HSE06 predicts that the (0 0 1) facet of potassium hydride (Fm-3m) (22.4 Å slab) (remark: doubtful: the cell, or its vacuum, may be too small for this result) has a calculated E_gap of 3.82 eV.